First-principles data

| Crystal | Symmetry | System | Theory | Remark | Result |
|---|---|---|---|---|---|
| orthorhombic titanium disilicide | Cmcm | Ga in solid solution, chemical-potential range limited by precipitation of the pure elements or by vacancies forming spontaneously, without other compounds as competing phases | optB86b-vdW on r2SCAN geometries | the same calculation in r2SCAN missed its lab check | Q (V_Si mechanism, equilibrium, Ti-rich, from the most stable site) 0.72 eV; equilibrium activation energy for diffusion by the Si vacancy mechanism, relative to its most stable site (Si-rich limit) 1.57 eV |
| hexagonal tantalum disilicide | P6222 | In in solid solution, chemical-potential range limited by precipitation of the pure elements or by vacancies forming spontaneously, without other compounds as competing phases | PBEsol on r2SCAN geometries | the same calculation in r2SCAN missed its lab check | Q (V_Si mechanism, equilibrium, Ta-rich, from the most stable site) 2.18 eV; equilibrium activation energy for diffusion by the Si vacancy mechanism, relative to its most stable site (Si-rich limit) 3.05 eV |
| NiSi2 | Fm-3m | dissolved Be, rich limits set by the pure elements or spontaneous vacancies, ignoring other compounds | PBEsol on r2SCAN geometries | the same calculation in r2SCAN missed its lab check; this route is in doubt | Q (V_Si mechanism, equilibrium, Ni-rich, from the most stable site) 1.59 eV; equilibrium activation energy for diffusion by the Si vacancy mechanism, relative to its most stable site (Si-rich limit) 2.27 eV |